Simulation summary

With HSE06-D3(BJ)//r2SCAN+rVV10, we obtain for the reaction NH3(g) + C2H5* → NH2* + C2H6(g) (exchange with a surface group; the molecule's H atom bonds to the surface group's C atom, and the rest of the molecule stays on the surface) at a surface Al atom on otherwise hydrogen-covered AlN(0001) surface (H on three top atoms in four, a neighbouring Al bears H, 1.00 nm² cell) (remark: not checked against measurements) an adsorption energy before reaction (negative if bound) of -2.55 eV, an energy of reaction between isolated reactants and isolated products of -1.30 eV, an energy of reaction from isolated reactants to adsorbed products, before any product desorbs of -2.03 eV and a desorption energy of the volatile product of 0.73 eV.